Calculated properties

SevenNet-l3i5 (machine-learned potential) predicts that SrCaSnO4 in No. 63 (remark: doubtful: the cell and its end members may not have kept one structure) has a mixing enthalpy with respect to I4/mmm Sr2SnO4 and I4/mmm Ca2SnO4 of 9.060 meV/atom.
r2SCAN gives ordered Sr1.5Ca0.5SnO4 in No. 38 (remark: doubtful: the cell and its end members may not have kept one structure) a mixing enthalpy with respect to I4/mmm Sr2SnO4 and I4/mmm Ca2SnO4 of 6.829 meV/atom.